First-principles data

According to DFT (r2SCAN), the (010) face of Sn4Pd2La3 in C2/m (film 7.0 angstroms in thickness) has a nearest-neighbor distance averaged over all atoms of 2.838 Å, a separation of the film's two opposite outermost atomic planes of 5.035 Å and a minimum distance between any two atoms of 2.640 Å.
According to DFT (r2SCAN), the (001) face of In4Ni3 in C2/m (film 9.8 angstroms in thickness) has a nearest-neighbor distance averaged over all atoms of 2.550 Å, a separation of the film's two opposite outermost atomic planes of 8.041 Å and a minimum distance between any two atoms of 2.471 Å.
According to hybrid DFT (HSE06), the (100) face of Cs2SbOF5 in I4mm (film 6.3 angstroms in thickness) has a nearest-neighbor distance averaged over all atoms of 2.166 Å, a separation of the film's two opposite outermost atomic planes of 5.414 Å and a minimum distance between any two atoms of 1.830 Å.
According to DFT (r2SCAN), the (100) surface of Ca2Pd3 in P4/mbm (3.5 Å film) has a nearest-neighbor distance averaged over all atoms of 2.678 Å, a separation of the film's two opposite outermost atomic planes of 1.778 Å and a minimum distance between any two atoms of 2.580 Å.
According to DFT (r2SCAN), the (100) face of ZnPt5Sc2 in Pbam (film 5.6 angstroms in thickness) has a nearest-neighbor distance averaged over all atoms of 2.586 Å, a separation of the film's two opposite outermost atomic planes of 4.795 Å and a minimum distance between any two atoms of 2.534 Å.
According to DFT (PBEsol), the (10-10) face of mercury polonide in P3121 (film 9.3 angstroms in thickness) has a nearest-neighbor distance averaged over all atoms of 2.857 Å, a separation of the film's two opposite outermost atomic planes of 8.191 Å and a minimum distance between any two atoms of 2.790 Å.
According to DFT (PBEsol), the (110) face of Al4Mn in I4/m (film 8.8 angstroms in thickness) has a nearest-neighbor distance averaged over all atoms of 2.629 Å, a separation of the film's two opposite outermost atomic planes of 7.742 Å and a minimum distance between any two atoms of 2.616 Å.
According to rVV10, an isolated sheet of Sb3AsS6 in P21/m (1 layer thick) has a nearest-neighbor distance averaged over all atoms of 2.463 Å, a vertical height h between the lowest and highest atoms of 10.51 Å, a lattice parameter a of 3.746 Å and a lattice constant b of 11.31 Å.
According to DFT (PBEsol), the (010) face of rubidium trichlorostannate in Amm2 (film 7.6 angstroms in thickness) has a nearest-neighbor distance averaged over all atoms of 2.723 Å, a separation of the film's two opposite outermost atomic planes of 6.111 Å and a minimum distance between any two atoms of 2.509 Å.
At the DFT (r2SCAN) level, the (100) face of SnPtRhSc in I-4m2 (film 8.4 angstroms in thickness) shows a nearest-neighbor distance averaged over all atoms of 2.712 Å, a separation of the film's two opposite outermost atomic planes of 6.841 Å and a minimum distance between any two atoms of 2.561 Å.
At the DFT (r2SCAN) level, the (11-20) face of AlGa2Pt2 in P-3m1 (film 12.7 angstroms in thickness) shows a nearest-neighbor distance averaged over all atoms of 2.516 Å, a separation of the film's two opposite outermost atomic planes of 10.76 Å and a minimum distance between any two atoms of 2.494 Å.
At the DFT (r2SCAN) level, the (100) surface of BaCuSn in P4/nmm (4.7 Å film) shows a nearest-neighbor distance averaged over all atoms of 2.790 Å, a separation of the film's two opposite outermost atomic planes of 2.670 Å and a minimum distance between any two atoms of 2.592 Å.
At the DFT (r2SCAN) level, the (10-10) face of AlIn2La6 in P-62m (film 14.6 angstroms in thickness) shows a nearest-neighbor distance averaged over all atoms of 3.250 Å, a separation of the film's two opposite outermost atomic planes of 12.67 Å and a minimum distance between any two atoms of 3.190 Å.
At the DFT (r2SCAN) level, the (110) face of zircon-type CrLuO4 (film 4.9 angstroms in thickness) shows a nearest-neighbor distance averaged over all atoms of 1.773 Å, a separation of the film's two opposite outermost atomic planes of 4.453 Å and a minimum distance between any two atoms of 1.653 Å.
According to DFT (r2SCAN), the (010) face of InTi5 in Amm2 (film 8.8 angstroms in thickness) has a nearest-neighbor distance averaged over all atoms of 2.706 Å, a separation of the film's two opposite outermost atomic planes of 7.311 Å and a minimum distance between any two atoms of 2.606 Å.
At the r2SCAN+D3(BJ) level, an isolated sheet of VTe4 in P4/nbm (2-layer) shows a nearest-neighbor distance averaged over all atoms of 2.861 Å, a vertical height h between the lowest and highest atoms of 10.47 Å and an average interlayer spacing of 7.173 Å.